First-principles data

formula, space group, theory, result
CsAu2As, Cmcm, r2SCAN+rVV10, density-of-states mass of conduction electrons 0.42 m₀; effective density of states in the conduction band at 300 K 6.9e+18 cm⁻³; gap to the next-higher conduction band 0.21 eV; effective mass of a hole (m*h) 0.66 m₀; density of states effective mass of holes 2.3 m₀; effective DOS Nv (T = 300 K) 8.8e+19 cm⁻³
Cu2MgCr4S8, R-3m, r2SCAN, density-of-states mass of conduction electrons 1.1 m₀; effective density of states in the conduction band at 300 K 2.7e+19 cm⁻³; CB1–CB2 separation within the CBM spin channel 0.55 eV; exchange splitting between the conduction band minima of the two spin channels 0.28 eV; effective mass of a hole (m*h) 2.5 m₀; density of states effective mass of holes 3.3 m₀
Ac2HgOsO8, C2/m, r2SCAN, density-of-states mass of conduction electrons 2.5 m₀; effective density of states in the conduction band at 300 K 9.8e+19 cm⁻³; gap to the next-higher conduction band 0.26 eV; effective mass of a hole (m*h) 4.0 m₀; density of states effective mass of holes 4.8 m₀; effective DOS Nv (T = 300 K) 2.6e+20 cm⁻³
Li3CoCr3O8, R-3m, r2SCAN+U, density-of-states mass of conduction electrons 2.1 m₀; effective density of states in the conduction band at 300 K 7.6e+19 cm⁻³; CB1–CB2 separation within the CBM spin channel 0.16 eV; effective mass of a hole (m*h) 3.8 m₀; density of states effective mass of holes 4.6 m₀; effective DOS Nv (T = 300 K) 2.5e+20 cm⁻³